Compound  Case  Functional  Remark  Result
InP(110) surface carrying 2.7 adsorbed chlorine atoms per nm², with no adsorbates beforehand  reaction Cl(g) → Cl(surface), 1.47 nm² cell  HSE06//r²SCAN+rVV10  r2SCAN+rVV10 missed its lab check on metals; a rebuilt layer, which a real surface needn't reach  mean reaction energy between zero coverage and this coverage -3.12 eV
initially bare Ir(100), after adsorbing 6.8 O per nm²  reaction 1/2 O2(g) → O(surface), 1.18 nm² cell  rev-vdW-DF2//r²SCAN+rVV10  r2SCAN+rVV10 missed its lab check  mean reaction energy between zero coverage and this coverage -2.12 eV; interval-averaged reaction energy (coverage from 3.4/nm² to the current coverage) -2.13 eV
bromine-modified α-Al₂O₃(11̄02) (0.8 O/nm² of the bare surface replaced, each by 2 Br)  reaction O(surface) + 2 HBr(g) → 2 Br(surface) + H2O(g), 1.22 nm² cell  rev-vdW-DF2//r²SCAN+rVV10  not checked against measurements  mean reaction energy between zero coverage and this coverage -1.00 eV
initially bare HfN(100), after adsorbing 2.5 F per nm²  reaction 1/2 F2(g) → F(surface), 0.81 nm² cell  RPBE//r²SCAN+rVV10  not checked against measurements  mean reaction energy between zero coverage and this coverage -4.97 eV; interval-averaged reaction energy (coverage from 1.2/nm² to the current coverage) -4.93 eV
S/Mo(211) with 1.0 S atoms nm⁻² adsorbed on the originally clean surface  reaction S(g) → S(surface), 0.97 nm² cell  rev-vdW-DF2//r²SCAN+rVV10  r2SCAN+rVV10 missed its lab check; r2SCAN+rVV10's magnetism here may be an artefact  mean reaction energy between zero coverage and this coverage -5.99 eV
initially bare Ge(100), with buckled dimers (p(2×2)), after adsorbing 12.5 I per nm²  reaction HI(g) → I(surface) + 1/2 H2(g), 1.28 nm² cell  r²SCAN+rVV10  this method missed its lab check on metals; a lower structure may exist; a rebuilt layer, which a real surface needn't reach  mean reaction energy between zero coverage and this coverage -0.95 eV
initially bare ZrN(100), after adsorbing 7.2 Cl per nm²  reaction Cl(g) → Cl(surface), 0.84 nm² cell  RPBE//r²SCAN+rVV10  not checked against measurements  mean reaction energy between zero coverage and this coverage -3.65 eV
O/Ag(111) with 4.6 O atoms nm⁻² adsorbed on the originally clean surface  reaction O(g) → O(surface), 0.86 nm² cell  RPBE//r²SCAN+rVV10  r2SCAN+rVV10 missed its lab check; a rebuilt layer, which a real surface needn't reach  mean reaction energy between zero coverage and this coverage -2.97 eV
H/Rh(100) with 3.5 H atoms nm⁻² adsorbed on the originally clean surface  reaction 1/2 H2(g) → H(surface), 1.15 nm² cell  r²SCAN+rVV10  this method missed its lab check; its electronic state is in doubt  mean reaction energy between zero coverage and this coverage -0.64 eV; interval-averaged reaction energy (coverage from 0.9/nm² to the current coverage) -0.64 eV
GaN(0001) with F at three quarters of a monolayer relative to top Ga, after HF adsorption of 5.7 per nm²  reaction HF(g) → HF(surface, split or whole), 1.05 nm² cell  rev-vdW-DF2//r²SCAN+rVV10  not checked against measurements; a rebuilt layer, which a real surface needn't reach; the polar slab has an unscreened field  mean reaction energy between zero coverage and this coverage -1.23 eV; interval-averaged reaction energy (coverage from 3.8/nm² to the current coverage) -0.90 eV
reconstructed fluorinated monoclinic HfO₂(1̄11) surface bearing F, after adsorption of 4.6 HF/nm²  reaction HF(g) → HF(surface, split or whole), 1.31 nm² cell  rev-vdW-DF2//r²SCAN+rVV10  not checked against measurements; a rebuilt layer, which a real surface needn't reach  mean reaction energy between zero coverage and this coverage -1.14 eV; interval-averaged reaction energy (coverage from 3.1/nm² to the current coverage) -0.97 eV
N-adsorbed Si(100) (θ = 13.5 N/nm², clean starting surface: p(2×2), buckled dimers)  reaction N(g) → N(surface), 1.18 nm² cell  RPBE//r²SCAN+rVV10  r2SCAN+rVV10 missed its lab check on metals; a rebuilt layer, which a real surface needn't reach  mean reaction energy between zero coverage and this coverage -6.12 eV
initially bare tetragonal SrTiO3(001), SrO-ended, after replacing 9.9 O per nm² by S  reaction O(surface) + H2S(g) → S(surface) + H2O(g), 1.21 nm² cell  HSE06//r²SCAN+rVV10  not checked against measurements; the slab may be too thin; this coverage is unstable against its neighbours, or a lower structure was missed  mean reaction energy between zero coverage and this coverage 0.08 eV; interval-averaged reaction energy (coverage from 7.4/nm² to the current coverage) 1.26 eV
rearranged form of bare monoclinic ZrO2(001), after adsorbing 16.8 HF per nm²  reaction HF(g) → HF(surface, split or whole), 1.07 nm² cell  (RPA+rSE)@PBEsol//r²SCAN+rVV10  not checked against measurements; a rebuilt layer, which a real surface needn't reach; rSE may overbind here  mean reaction energy between zero coverage and this coverage -1.51 eV
initially pristine α-quartz SiO₂(0001) siloxane surface in which 7.0 oxygen atoms per nm² have each been exchanged for 2 Cl  reaction O(surface) + 2 HCl(g) → 2 Cl(surface) + H2O(g), 1.44 nm² cell  HSE06//r²SCAN+rVV10  not checked against measurements; a rebuilt layer, which a real surface needn't reach  mean reaction energy between zero coverage and this coverage 0.15 eV; interval-averaged reaction energy (coverage from 4.9/nm² to the current coverage) 0.78 eV
initially bare rutile TiO2(110), after replacing 7.8 O per nm² by S  reaction O(surface) + 1/2 S2(g) → S(surface) + 1/2 O2(g), 1.15 nm² cell  rev-vdW-DF2//r²SCAN+rVV10  not checked against measurements; sensitive to the slab's thickness  mean reaction energy between zero coverage and this coverage 2.27 eV
4H-SiC(112̄0) with 1.9 Cl per nm² adsorbed onto the initially bare surface  reaction 1/2 Cl2(g) → Cl(surface), 1.07 nm² cell  RPBE//r²SCAN+rVV10  r2SCAN+rVV10 missed its lab check on metals  mean reaction energy between zero coverage and this coverage -1.84 eV
N/Nb(110) with 4.3 N atoms nm⁻² adsorbed on the originally clean surface  reaction 1/2 N2(g) → N(surface), 0.92 nm² cell  rev-vdW-DF2//r²SCAN+rVV10  r2SCAN+rVV10 missed its lab check  mean reaction energy between zero coverage and this coverage -2.78 eV; interval-averaged reaction energy (coverage from 3.3/nm² to the current coverage) -2.65 eV
S/Ru(101̄0) with 2.2 S atoms nm⁻² adsorbed on the originally clean surface  reaction H2S(g) → S(surface) + H2(g), 0.92 nm² cell  RPBE//r²SCAN+rVV10  r2SCAN+rVV10 missed its lab check; r2SCAN+rVV10's magnetism here may be an artefact  mean reaction energy between zero coverage and this coverage -2.24 eV
F/Au(100) with 23.8 F atoms nm⁻² adsorbed on the originally clean surface  reaction F(g) → F(surface), 1.34 nm² cell  RPBE//r²SCAN+rVV10  r2SCAN+rVV10 missed its lab check; a rebuilt layer, which a real surface needn't reach  mean reaction energy between zero coverage and this coverage -2.33 eV
pristine Cu₂O(111) after adsorption of 14.5 HCl/nm²  reaction HCl(g) → HCl(surface, split or whole), 1.24 nm² cell  RPA@PBEsol//r²SCAN+rVV10  not checked against measurements; a rebuilt layer, which a real surface needn't reach  mean reaction energy between zero coverage and this coverage -1.12 eV
initially clean diamond(100)-(2×1) with symmetric dimers after adsorption of 2.0 Cl atoms per nm²  reaction HCl(g) → Cl(surface) + 1/2 H2(g), 1.01 nm² cell  RPBE//r²SCAN+rVV10  r2SCAN+rVV10 missed its lab check on metals; r2SCAN+rVV10's magnetism here may be an artefact  mean reaction energy between zero coverage and this coverage -0.78 eV
hydroxylated rutile SnO₂(110) with 4.7 terminal and 4.7 bridging OH per nm², 4.7 OH per nm² of which were then replaced by Br  reaction OH(surface) + 1/2 Br2(g) → Br(surface) + 1/2 O2(g) + 1/2 H2(g), 1.29 nm² cell  r²SCAN+rVV10  not checked against measurements; sensitive to the slab's thickness  mean reaction energy between zero coverage and this coverage 1.68 eV
(010) surface of NiSi (indexed in Pnma with b as the shortest axis), initially clean, following adsorption of 3.5 oxygen atoms per nm²  reaction 1/2 O2(g) → O(surface), 1.13 nm² cell  RPBE//r²SCAN+rVV10  not checked against measurements; a rebuilt layer, which a real surface needn't reach; the starting surface has a lower form  mean reaction energy between zero coverage and this coverage -3.25 eV; interval-averaged reaction energy (coverage from 0.9/nm² to the current coverage) -3.34 eV
previously adsorbate-free (110) face of rutile-structure GeO₂ in which 2 bromine atoms take the place of each of 0.9 oxygen atoms per nm²  reaction O(surface) + 2 HBr(g) → 2 Br(surface) + H2O(g), 1.07 nm² cell  rev-vdW-DF2//r²SCAN+rVV10  not checked against measurements; sensitive to the slab's thickness  mean reaction energy between zero coverage and this coverage -1.16 eV
β-Si₃N₄(0001) with 6.0 OH and 6.0 NH per nm², after Br-for-OH exchange at 2.0 per nm²  reaction OH(surface) + HBr(g) → Br(surface) + H2O(g), 1.50 nm² cell  r²SCAN+rVV10  not checked against measurements; the starting surface has a lower form  mean reaction energy between zero coverage and this coverage 0.33 eV; interval-averaged reaction energy (coverage from 0.7/nm² to the current coverage) 0.30 eV
NbN(100) surface carrying 10.3 adsorbed hydrogen atoms per nm², with no adsorbates beforehand  reaction 1/2 H2(g) → H(surface), 0.78 nm² cell  r²SCAN+rVV10  not checked against measurements; a rebuilt layer, which a real surface needn't reach  mean reaction energy between zero coverage and this coverage -0.12 eV; interval-averaged reaction energy (coverage from 7.7/nm² to the current coverage) -0.20 eV